Q: What does r²SCAN ΔSCF on r²SCAN+rVV10 geometries give for a surface Ge atom (bonded to 3 Ge, and to F of the adsorbate; 0.4 Å below the adsorbate-free surface's top heavy atom) beside reacted XeF2 (split into Xe (with no bond to the surface) and 2 × F (on Ge)) on bare Ge(100) slab with p(2×2) dimer buckling (coverage 0.78 per nm²) (remark: its lab check passed, but had no case like this; a 3p hole stands in for the 3d one; other products may be lower)?
A: The Ge 3d5/2 core-electron binding energy (CEBE) from the adsorbate-free substrate's vacuum level on a scale anchored to one measured line is 34.08 eV, the Ge 3d5/2 binding energy shift relative to the substrate peak is 0.28 eV, the Ge 3d5/2 CLS in the initial-state approximation, relative to the substrate peak is 0.00 eV and the final-state (screening) contribution to the Ge 3d5/2 binding energy shift from the substrate line is 0.28 eV.

Q: What does PBEsol ΔSCF on r²SCAN+rVV10 geometries give for a surface Ge atom (bonded to H and 2 Ge, and to C of the adsorbate; 1.4 Å below the adsorbate-free surface's top heavy atom) beside reacted acetic acid (inserted into a surface Ge-Si bond) on Si0.5Ge0.5(100) surface with OH bound to the Si atom and H to the Ge atom of each dimer, on alternating sides of the row (coverage 0.82 per nm²) (remark: one random arrangement of the alloy; a 3p hole stands in for the 3d one; other products may be lower)?
A: The Ge 3d5/2 core-electron binding energy (CEBE) from the adsorbate-free substrate's vacuum level on a scale anchored to one measured line is 33.87 eV and the Ge 3d5/2 binding energy shift relative to the substrate peak is 0.50 eV.